First-principles data

According to GFN1-xTB (tight binding), 2H-SiC (biaxially strained by -0.8% in the (11-20) plane) has an energy relative to the unstrained structure of 2.118 meV/atom and a mean in-plane stress σ_∥ (positive = tensile) of -3.771 GPa.
According to PET-OMat-S (machine-learned potential), BN (F-43m) (+3% uniaxial strain along [110], other dimensions held) has an energy relative to the unstrained structure of 13.29 meV/atom and an applied uniaxial stress (σ > 0 for tension) of 23.77 GPa.
At the GFN1-xTB (tight binding) level, trigonal ordered Ge0.25Si0.75 (P3m1) (biaxially strained by -3% in the (0001) plane) shows an energy relative to the unstrained structure of 24.11 meV/atom and a mean in-plane stress σ_∥ (positive = tensile) of -5.927 GPa.
At the PBEsol level, rhombohedral ZnGeN2 (R-3m) ((0001) plane strained biaxially by -3.6%, remaining dimensions unchanged) shows an energy relative to the unstrained structure of 48.91 meV/atom and a mean in-plane stress σ_∥ (positive = tensile) of -24.63 GPa.
According to Stillinger-Weber (force field), cubic CdS (F-43m) (biaxially strained by -0.75% in the (111) plane) has an energy relative to the unstrained structure of 1.223 meV/atom and a mean in-plane stress σ_∥ (positive = tensile) of -1.064 GPa.
At the LDA level, tetragonal B2NP (P-4m2) (+1% axial strain in the [001] direction) shows an energy relative to the unstrained structure of 1.268 meV/atom and an applied uniaxial stress (σ > 0 for tension) of 4.712 GPa.
According to PET-OMAD-S (machine-learned potential), alpha-Sn ((110) plane strained biaxially by +2.25%, remaining dimensions unchanged) has an energy relative to the unstrained structure of 9.637 meV/atom and a mean in-plane stress σ_∥ (positive = tensile) of 1.818 GPa.
According to PET-OMat-S (machine-learned potential), orthorhombic ordered Si0.5Ge0.5 (Pmma) (biaxially strained by -1% in the (001) plane) has an energy relative to the unstrained structure of 1.883 meV/atom and a mean in-plane stress σ_∥ (positive = tensile) of -1.382 GPa.
According to WC, tetragonal AlB2P2As (I-4m2) (under uniaxial strain of +1.5% in the [001] direction, other dimensions fixed) has an energy relative to the unstrained structure of 2.391 meV/atom and an applied uniaxial stress (σ > 0 for tension) of 3.663 GPa.
At the PET-OMat-S (machine-learned potential) level, rhombohedral B6P (R-3m) (biaxially strained by -1.2% in the (0001) plane) shows an energy relative to the unstrained structure of 4.242 meV/atom and a mean in-plane stress σ_∥ (positive = tensile) of -6.591 GPa.
At the PBE+D3(BJ) level, rhombohedral GeC (R-3m) (biaxially strained by +2.4% in the (0001) plane) shows an energy relative to the unstrained structure of 18.02 meV/atom and a mean in-plane stress σ_∥ (positive = tensile) of 9.155 GPa.
At the PBE level, tetragonal ordered CdS0.5Te0.5 (P-4m2) ((001) plane strained biaxially by +1.5%, remaining dimensions unchanged) shows an energy relative to the unstrained structure of 4.098 meV/atom and a mean in-plane stress σ_∥ (positive = tensile) of 1.290 GPa.
According to SCAN, hexagonal diamond Si (P6_3/mmc) (biaxially strained by +3% in the (0001) plane) has an energy relative to the unstrained structure of 26.53 meV/atom and a mean in-plane stress σ_∥ (positive = tensile) of 6.815 GPa.
At the SevenNet-0 (machine-learned potential) level, B2 CuPd ((001) plane strained biaxially by +2.4%, remaining dimensions unchanged) shows an energy relative to the unstrained structure of 13.75 meV/atom and a mean in-plane stress σ_∥ (positive = tensile) of 6.320 GPa.
At the PBEsol level, trigonal ordered Sc0.5Ga0.5N (P3m1) ((0001) plane strained biaxially by +2%, remaining dimensions unchanged) shows an energy relative to the unstrained structure of 10.79 meV/atom and a mean in-plane stress σ_∥ (positive = tensile) of 6.989 GPa.
According to optB88-vdW, orthorhombic ordered Sn0.25Si0.75 (Fmm2) ((001) plane strained biaxially by +1%, remaining dimensions unchanged) has an energy relative to the unstrained structure of 2.296 meV/atom and a mean in-plane stress σ_∥ (positive = tensile) of 1.445 GPa.
According to MACE-MPA-0+D3(BJ) (machine-learned potential), tetragonal B3N2P (I-4m2) (biaxially strained by -2% in the (100) plane) has an energy relative to the unstrained structure of 8.496 meV/atom and a mean in-plane stress σ_∥ (positive = tensile) of -9.117 GPa.
At the PBEsol level, tetragonal Al2GaN3 (I4/mmm) (+3% axial strain in the [100] direction) shows an energy relative to the unstrained structure of 10.70 meV/atom and an applied uniaxial stress (σ > 0 for tension) of 13.03 GPa.
According to PBE, rhombohedral AlBP2 (R3m) (biaxially strained by -1% in the (11-20) plane) has an energy relative to the unstrained structure of 2.600 meV/atom and a mean in-plane stress σ_∥ (positive = tensile) of -2.592 GPa.
According to GFN1-xTB (tight binding), Cu (biaxially strained by -0.8% in the (001) plane) has an energy relative to the unstrained structure of 0.195 meV/atom and a mean in-plane stress σ_∥ (positive = tensile) of -0.347 GPa.
At the PET-OMat-S (machine-learned potential) level, tetragonal CuCaO2 (P4/mmm) ((100) plane strained biaxially by +2%, remaining dimensions unchanged) shows an energy relative to the unstrained structure of 7.405 meV/atom and a mean in-plane stress σ_∥ (positive = tensile) of 4.596 GPa.
At the GFN1-xTB (tight binding) level, zinc-blende AlAs (F-43m) (-1.6% biaxial strain in the (110) plane) shows an energy relative to the unstrained structure of 4.104 meV/atom and a mean in-plane stress σ_∥ (positive = tensile) of -1.888 GPa.
According to PBEsol+D3(BJ), rhombohedral TlNaO2 (R-3m) (biaxially strained by -2% in the (0001) plane) has an energy relative to the unstrained structure of 7.215 meV/atom and a mean in-plane stress σ_∥ (positive = tensile) of -4.526 GPa.
According to SevenNet-0 (machine-learned potential), NaInO2 (R-3m) (-0.75% uniaxial strain along [0001]) has an energy relative to the unstrained structure of 0.292 meV/atom and an applied uniaxial stress (σ > 0 for tension) of -0.973 GPa.